Simulation summary

H interstitial near the amorphous HfO2/amorphous SiO2 interface, 3.4 Å into the amorphous SiO2 from interface 1, bonded to 1 O at charge +1, bonded to 1 Si at charge -1 by hybrid DFT (HSE06) (remark: one site in one model; shallow levels aren't counted) → stable charge state at the a-HfO2 VBM 1 e, most stable charge state when EF lies at the CBM of a-HfO2 -1 e